crystal	space group	case	functional	remark	result
NbCrN2	P3m1, #156	-	PBEsol	-	density of states N(E) averaged over approximately EF ± 0.2 eV 0.530 states/eV per atom; average electron speed at the Fermi level 3.365 10⁵ m/s; spin polarisation in the vicinity of the Fermi level -9.18 %; maximum atom-resolved spin moment 1.710 μ_B
L12 Co3Pt	-	at 15 GPa	PBEsol	-	density of states N(E) averaged over approximately EF ± 0.2 eV 1.214 states/eV per atom; average electron speed at the Fermi level 3.391 10⁵ m/s; spin polarisation in the vicinity of the Fermi level -52.21 %; maximum atom-resolved spin moment 1.645 μ_B
ordered W0.5Mo0.5	Cmmm, #65	-	PBE	-	density of states N(E) averaged over approximately EF ± 0.2 eV 0.527 states/eV per atom
Sn2Ge5Si	R3m	-	r²SCAN+rVV10	-	density of states N(E) averaged over approximately EF ± 0.2 eV 0.028 states/eV per atom
MoReS4	P-6m2, #187	-	LDA	-	density of states N(E) averaged over approximately EF ± 0.2 eV 0.609 states/eV per atom; maximum atom-resolved spin moment 0.000 μ_B
YAl2Si2	P-3m1	+2.4% uniaxial strain along [1-100]	r2SCAN	-	density of states N(E) averaged over approximately EF ± 0.2 eV 0.291 states/eV per atom; elastic strain energy 3.708 meV atom⁻¹; uniaxial stress (tension positive) 2.509 GPa
HfPdSi4	Amm2, #38	at 4 GPa	PW91	-	density of states N(E) averaged over approximately EF ± 0.2 eV 0.469 states/eV per atom
ilmenite-type silver bismuthate	-	-	optB88-vdW	doubtful	density of states N(E) averaged over approximately EF ± 0.2 eV 0.364 states/eV per atom
Ni2GeSi	Pmn21	-2% biaxial strain in the (001) plane	PBEsol	-	density of states N(E) averaged over approximately EF ± 0.2 eV 0.308 states/eV per atom; direction-averaged in-plane stress σip (positive for tension) -5.662 GPa
Rh2CoPtAl4	P4/mmm	-	r2SCAN	-	density of states N(E) averaged over approximately EF ± 0.2 eV 0.342 states/eV per atom; spin polarisation in the vicinity of the Fermi level 34.22 %; maximum atom-resolved spin moment 0.943 μ_B
NiMn2Zn	P4/mmm	-	revPBE	-	density of states N(E) averaged over approximately EF ± 0.2 eV 0.555 states/eV per atom; average electron speed at the Fermi level 3.577 10⁵ m/s; spin polarisation in the vicinity of the Fermi level -19.73 %; maximum atom-resolved spin moment 3.453 μ_B
L12 TiZn3	-	-	PBEsol	-	density of states N(E) averaged over approximately EF ± 0.2 eV 0.763 states/eV per atom; average electron speed at the Fermi level 3.673 10⁵ m/s
Ti6GaBSb	P-6, #174	-	r2SCAN	-	density of states N(E) averaged over approximately EF ± 0.2 eV 0.610 states/eV per atom
Ta3Ge2Si4	C2, #5	+2% uniaxial strain along [100]	r2SCAN	-	density of states N(E) averaged over approximately EF ± 0.2 eV 0.334 states/eV per atom; elastic strain energy 5.926 meV atom⁻¹; uniaxial stress (tension positive) 6.182 GPa
A15 Mo3Ga	-	at 4.5 GPa	r2SCAN	-	density of states N(E) averaged over approximately EF ± 0.2 eV 0.431 states/eV per atom
Ir2Cu3Al3	P-6m2, #187	-	LDA	-	density of states N(E) averaged over approximately EF ± 0.2 eV 0.396 states/eV per atom
strontium stannate (SrSnO3)	P3m1, #156	on the lattice of SrCeO3	PBEsol	doubtful	density of states N(E) averaged over approximately EF ± 0.2 eV 0.026 states/eV per atom
NbWS2Se2	-	sheet, +0.8% biaxial strain in its plane	PBE	-	density of states N(E) averaged over approximately EF ± 0.2 eV 0.500 states/eV per atom; elastic strain energy 1.593 meV atom⁻¹; avg. in-plane σ2D (tension > 0) 1.108 N/m
HfNbC2	P-6m2, #187	-	PBEsol	-	density of states N(E) averaged over approximately EF ± 0.2 eV 0.689 states/eV per atom; average electron speed at the Fermi level 3.065 10⁵ m/s
iron selenide (FeSe)	-	two-dimensional (2D) nanosheet, -1.6% biaxial strain in its plane	PBEsol	doubtful	density of states N(E) averaged over approximately EF ± 0.2 eV 0.732 states/eV per atom; elastic strain energy 4.990 meV atom⁻¹; avg. in-plane σ2D (tension > 0) -1.333 N/m
Mn6RuPtN2	P4/mmm, #123	-	WC	doubtful	density of states N(E) averaged over approximately EF ± 0.2 eV 0.850 states/eV per atom; spin polarisation in the vicinity of the Fermi level 30.13 %; maximum atom-resolved spin moment 2.690 μ_B
VSi3	Pm-3n, #223	on the lattice of VGe3	PBEsol	-	density of states N(E) averaged over approximately EF ± 0.2 eV 0.578 states/eV per atom; spin polarisation in the vicinity of the Fermi level -55.12 %; maximum atom-resolved spin moment 1.203 μ_B
B2 NiAl	Pm-3m	+0.8% biaxial strain in the (111) plane	LDA	-	density of states N(E) averaged over approximately EF ± 0.2 eV 0.399 states/eV per atom; average electron speed at the Fermi level 7.573 10⁵ m/s; elastic strain energy 1.711 meV atom⁻¹; direction-averaged in-plane stress σip (positive for tension) 3.169 GPa
TaMoS2Se2	-	two-dimensional (2D) nanosheet, +2% biaxial strain in its plane	PBE	-	density of states N(E) averaged over approximately EF ± 0.2 eV 0.385 states/eV per atom; elastic strain energy 10.56 meV atom⁻¹; avg. in-plane σ2D (tension > 0) 2.571 N/m